First-principles data

Crystal	Case	Theory	Calculated band gap [eV]
L21 AlCo2Ta	-2.25% axial strain in the [110] direction	HSE06	0.00